LuAl3O6 (R3) was studied in DFT-PBE (remark: doubtful), where its cell parameter along the c axis equals 13.39 Å and its mean Lu-site bond distance (CN = 6) equals 2.246 Å.